Calculations on Al2 Ca1 O5 Sr1 (Cm, monoclinic) with HSE06 yield an average distance between Ca and its 7 nearest neighbours of 2.471 angstrom and an average distance between Sr and its 7 nearest neighbours of 2.508 angstrom.